First-principles data

rubidium tetraborate in P-1 by r2SCAN => average atomic basin volume of rubidium from Bader analysis 25.9 Å^3, average atomic basin volume of boron from Bader analysis 1.4 Å^3, average atomic basin volume of oxygen from Bader analysis 15.2 Å^3
Ta2V4Ge3N3 in C2/c by r2SCAN => average atomic basin volume of tantalum from Bader analysis 12.9 Å^3, average atomic basin volume of vanadium from Bader analysis 9.3 Å^3, average atomic basin volume of germanium from Bader analysis 18.6 Å^3, average atomic basin volume of nitrogen from Bader analysis 10.2 Å^3
BaLa4Sb5 in Immm by r²SCAN+rVV10 => average atomic basin volume of barium from Bader analysis 28.1 Å^3, average atomic basin volume of lanthanum from Bader analysis 25.0 Å^3, average atomic basin volume of antimony from Bader analysis 46.9 Å^3
LaCoPdAs2 in P4/nmm by r2SCAN => average atomic basin volume of lanthanum from Bader analysis 20.3 Å^3, average atomic basin volume of cobalt from Bader analysis 12.7 Å^3, average atomic basin volume of palladium from Bader analysis 18.2 Å^3, average atomic basin volume of arsenic from Bader analysis 19.1 Å^3
Nb3CuAl3Si2 in P-62m by r2SCAN => average atomic basin volume of niobium from Bader analysis 15.6 Å^3, average atomic basin volume of copper from Bader analysis 21.5 Å^3, average atomic basin volume of aluminum from Bader analysis 7.3 Å^3, average atomic basin volume of silicon from Bader analysis 21.5 Å^3
CaFe4As12 in Im-3 by r2SCAN => average atomic basin volume of calcium from Bader analysis 13.1 Å^3, average atomic basin volume of iron from Bader analysis 11.2 Å^3, average atomic basin volume of arsenic from Bader analysis 19.1 Å^3
Cs3TaCl7 in P4/mbm by r²SCAN+rVV10 => average atomic basin volume of cesium from Bader analysis 38.7 Å^3, average atomic basin volume of tantalum from Bader analysis 12.0 Å^3, average atomic basin volume of chlorine from Bader analysis 32.8 Å^3
TiTa3Nb2 in Cmmm by r2SCAN => average atomic basin volume of titanium from Bader analysis 11.8 Å^3, average atomic basin volume of tantalum from Bader analysis 19.8 Å^3, average atomic basin volume of niobium from Bader analysis 18.1 Å^3